DFT results

Calculations on La5Os2O12 [C2/m] with r2SCAN yield a net moment of 0.00 μB/atom.